Simulation summary

r2SCAN+rVV10 run on bare α-quartz SiO2(0001), closed by siloxane bridges, etch step (*O)4Si + HF(g) + NH3(g) → (*O)3SiF + *OH + NH3(g) (HF breaking the Si-O back bond, with NH3 as the proton's relay), simulation cell of 1.44 nm² (remark: not checked against measurements) finished: E_coads (both molecules before reaction, negative when bound) = -0.99 eV, rxn energy (sep. reactants → sep. products, best site found) = -1.14 eV